Computed values

- V3Al (space group #65), neutral vanadium-site vacancy (next to 14 V), 36 atoms per supercell: GGA-PBEsol density of states within about 0.4 eV of the Fermi level 1.157 states/eV per atom
- Ta2NbIn2S6 (space group #5), neutral S self-interstitial, 33 atoms per supercell: GGA-PBEsol density of states within about 0.4 eV of the Fermi level 0.279 states/eV per atom
- NiAs-type IrSn, Zr replacing Sn, 4.17% Zr substitution: r2SCAN+SOC density of states within about 0.4 eV of the Fermi level 0.448 states/eV per atom
- 2H-niobium disulfide (space group #194), Ge replacing S, 25% Ge substitution: LDA density of states within about 0.4 eV of the Fermi level 0.526 states/eV per atom
- rock salt niobium monocarbide, Sb replacing Nb, 1 out of 16: GGA-PBEsol density of states within about 0.4 eV of the Fermi level 0.350 states/eV per atom
- L10 VIr (space group P4/mmm), Cu substituting for Ir, 1 in 16: GGA-PBEsol density of states within about 0.4 eV of the Fermi level 1.001 states/eV per atom
- TiPt2Se3Te3 (space group P3m1), Cl substituting for Te (site 3 of 3), 1 in 12: rVV10 density of states within about 0.4 eV of the Fermi level 0.514 states/eV per atom, spin polarisation near the Fermi level 23.60 %, net spin moment of the cell 1.421 μB, largest spin moment on one atom 0.362 μB
- CaLa2Ag2Al7 (space group #160): optB88-vdW density of states within about 0.4 eV of the Fermi level 0.440 states/eV per atom
- TaW3S4Se4 (space group Cm): r2SCAN+D3(BJ) density of states within about 0.4 eV of the Fermi level 0.251 states/eV per atom
- Au3Ag7Sn (space group #156): r²SCAN density of states within about 0.4 eV of the Fermi level 0.279 states/eV per atom
- SmCoSb2 (space group #129): GGA-PBEsol density of states within about 0.4 eV of the Fermi level 2.355 states/eV per atom, spin polarisation near the Fermi level 73.81 %, largest spin moment on one atom 5.549 μB
- Ga5N3Se3 (space group Pmm2): optB88-vdW density of states within about 0.4 eV of the Fermi level 0.070 states/eV per atom
- TaIrAl2 (space group #123), Pb replacing Al, 1 out of 16: HSE06 density of states within about 0.4 eV of the Fermi level 0.218 states/eV per atom
- In6AsSb5 (space group #2), S replacing Sb (site 3 of 3), 1 out of 10: r²SCAN density of states within about 0.4 eV of the Fermi level 0.480 states/eV per atom
- Cr2Ir3B5 (space group #44), neutral Ir-site vacancy (4-fold site), 50 atoms per supercell: HSE06 density of states within about 0.4 eV of the Fermi level 0.361 states/eV per atom
- MnTi3C2As2 (space group #156), neutral Ti-site vacancy (site 2 of 3), 32 atoms per supercell: r²SCAN density of states within about 0.4 eV of the Fermi level 0.431 states/eV per atom, spin polarisation near the Fermi level -13.44 %, net spin moment of the cell 8.727 μB, largest spin moment on one atom 2.483 μB
- CrNi5 (space group #189), Al replacing Ni (next to 3 Cr and 9 Ni), 1 out of 30: r2SCAN+rVV10 density of states within about 0.4 eV of the Fermi level 1.177 states/eV per atom, spin polarisation near the Fermi level -15.94 %, net spin moment of the cell 32.19 μB, largest spin moment on one atom 2.549 μB
- Y2Ni3ZnGa4 (space group #115): GGA-PBEsol density of states within about 0.4 eV of the Fermi level 0.619 states/eV per atom
- Mn5NiS8 (space group #119): GGA-PBEsol density of states within about 0.4 eV of the Fermi level 0.531 states/eV per atom, spin polarisation near the Fermi level -36.45 %, largest spin moment on one atom 3.184 μB
- NbCo2Te3 (space group #11): r2SCAN+rVV10 density of states within about 0.4 eV of the Fermi level 0.453 states/eV per atom, largest spin moment on one atom 1.631 μB
- Mg4PtSi2 (space group #166): HSEsol density of states within about 0.4 eV of the Fermi level 0.299 states/eV per atom
- Ti5Sn3 (space group #193): HSE06 density of states within about 0.4 eV of the Fermi level 0.506 states/eV per atom
- La2AgAl7 (space group #99), neutral Ag-site vacancy, 40 atoms per supercell: HSE06 density of states within about 0.4 eV of the Fermi level 0.280 states/eV per atom
- Mo2P3 (space group #187), neutral P-site vacancy (4-fold site), 35 atoms per supercell: LDA density of states within about 0.4 eV of the Fermi level 0.318 states/eV per atom